Simulation summary

compound  symmetry  functional  remark  formation energy [eV per atom]
niobium tin vanadium sulfide Nb<sub>2</sub>SnVS<sub>8</sub>  Pmm2, no. 25  rVV10  -  -0.8
cadmium magnesium selenide Cd<sub>5</sub>Mg<sub>2</sub>Se<sub>7</sub>  R3m, no. 160  r2SCAN  -  -1.0
Pb<sub>3</sub>HgS<sub>2</sub>SeTe  I4mm, no. 107  revTPSS  doubtful: it includes the strain energy of another functional's geometry  -0.4
Mn-Fe-Pd compound Mn<sub>3</sub>FePd<sub>4</sub>  P4/mmm, no. 123  PET-OMat-S (machine-learned potential)  not the ground state  -0.2